Simulation summary

crystal; space group; case; method; remark; result; experiment
Co2NiPtGe2Si2; Pmm2; periodic 1/1 multilayer; PW91; doubtful; "D(E) averaged from about 0.4 eV below to about 0.4 eV above E_F 0.473 states/eV per atom; spin polarization near the Fermi level -21.87 %"; -
chalcopyrite MgGeAs2; -; -; DFT (PBEsol); -; atomic volume 24.7 Å^3/atom; -
Nb3CN2; P-6m2; -; DFT-LDA; -; D(E) averaged from about 0.4 eV below to about 0.4 eV above E_F 0.376 states/eV per atom; -
FeNi2; P-6m2; -; PET-OMat-S (machine-learned potential); -; atomic volume 11.1 Å^3/atom; -
PbHgTe2; -; 2D sheet; rev-vdW-DF2; -; CBM depth below vacuum 4.93 eV; -
stannite Cu2MnSnSe4; -; -; DFT (PBE); -; "crystal density 5.279 g/cm^3; average nearest-neighbor distance 2.474 Å; unit-cell edge length a 5.805 Å; lattice parameter c 11.51 Å; mean separation ⟨d⟩ between selenium and its 4 closest neighbors 2.509 Å"; density = 5.43 g/cm³ (tetragonal, X-ray density), a = 5.744, c = 11.423 Å (stannite, 300 K)
BaSrMoWO6; P4mm; periodic 1/1 multilayer; DFT (PBEsol); -; "crystal density 7.811 g/cm^3; average nearest-neighbor distance 2.145 Å; unit-cell edge length a 3.997 Å; lattice parameter c 7.995 Å; mean separation ⟨d⟩ between molybdenum and its 6 closest neighbors 2.007 Å; mean separation ⟨d⟩ between tungsten and its 6 closest neighbors 1.990 Å"; -
VTeSe; -; 2D sheet, bilayer, one layer rotated by 180°, Se at the hollow site; vdW-DF; doubtful; workfunction 4.81 eV; -
ZnCdC2O6; R-3; periodic 1/1 multilayer; DFT (PBEsol); -; atomic volume 10.3 Å^3/atom; -
ZrSnS3Te; P21; periodic 4/4 multilayer; PET-OMAD-S (machine-learned potential); -; E_f -0.62 eV/atom; -
CoPtNi; P3m1; -; PW91; doubtful: it includes the strain energy of another functional's geometry; E_f 0.03 eV/atom; -
HgZnSSe; P3m1; -; HSE06@PBE; -; computed energy gap 1.19 eV; -
SnPbSi4Ge6; Pmm2; 1 + 1 superlattice; DFT-LDA; -; bulk modulus 72 GPa; -
InS; -; 2D sheet, bilayer, 0° twist, S atop S; PBE+D3(BJ); -; CBM depth below vacuum 4.68 eV; -
TiPd2NiSi4; Pm; -; rSCAN; -; computed energy gap 0.00 eV; -
Ti2TaAlC2; P63/mmc; -; PET-OMat-S (machine-learned potential); -; atomic volume 13.1 Å^3/atom; -
CoNi3Al8; C2/m; -; DFT (PBE); -; D(E) averaged from about 0.4 eV below to about 0.4 eV above E_F 0.483 states/eV per atom; -
HfS2; -; 2D sheet; PBE+D3(BJ); -; computed direct band gap 2.073 eV; -
Hf2Ti2CN; I-4m2; periodic 1/1 multilayer; DFT (r2SCAN); -; D(E) averaged from about 0.4 eV below to about 0.4 eV above E_F 0.479 states/eV per atom; -
Mn2Ni2SeSTe2; P3m1; periodic 1/1 multilayer; revTPSS; doubtful; magnetic moment per atom 0.77 μB per atom; -
ordered In0.5Ga0.5Sb; P3m1; -; WC; doubtful: it includes the strain energy of another functional's geometry; E_f -0.05 eV/atom; -
VNbN2; P-6m2; -; DFT (PBE); doubtful: it includes the strain energy of another functional's geometry; E_f -1.06 eV/atom; -
Pb2Sn2TeSSe2; P4/mmm; periodic 1/1 multilayer; PET-OMat-S (machine-learned potential); -; "Voigt–Reuss–Hill shear modulus 21.74 GPa; isotropic Young's modulus in the Voigt–Reuss–Hill (VRH) scheme 56.37 GPa; c11 73.16 GPa; c12 48.64 GPa; c13 14.83 GPa; c33 112.2 GPa"; -
BiSbSe2Te; -; 2D sheet, two monolayers stacked with a 180° twist, selenium above tellurium; DFT (PBEsol); -; computed direct band gap 0.618 eV; -
La4Sb2F4BrCl; Pmm2; periodic 1/1 multilayer; DFT (PBE); -; "crystal density 5.973 g/cm^3; average nearest-neighbor distance 2.759 Å; unit-cell edge length a 4.370 Å; b-axis length 8.743 Å; lattice parameter c 7.207 Å; mean separation ⟨d⟩ between chlorine and its 9 closest neighbors 3.146 Å"; -
Bi2SeTe2; -; 2D sheet, 2L, θ = 180°, Te atop Te; PBE+D3(BJ); -; interlayer binding energy E_b of the two sheets 0.229 J/m2; -
WSSe; -; 2D sheet, two monolayers stacked with a 180° twist, sulfur above selenium; PBE+D3(BJ); -; interlayer binding energy E_b of the two sheets 0.378 J/m2; -
InGaN2; Pmc21; -; DFT (PBEsol); -; atomic volume 13.3 Å^3/atom; -
CsAgO; Cmcm; -; r2SCAN+D3(BJ); -; E_f -0.85 eV/atom; -
BaSrTaSnO6; P4mm; periodic 1/1 multilayer; DFT (PBEsol); -; atomic volume 13.9 Å^3/atom; -
Au3CuSb4; P2/m; -; LDA (VWN); -; D(E) averaged from about 0.4 eV below to about 0.4 eV above E_F 0.430 states/eV per atom; -
Sn2Pb2SSe3; Pm; periodic 2/2 multilayer; rev-vdW-DF2; -; atomic volume 27.9 Å^3/atom; -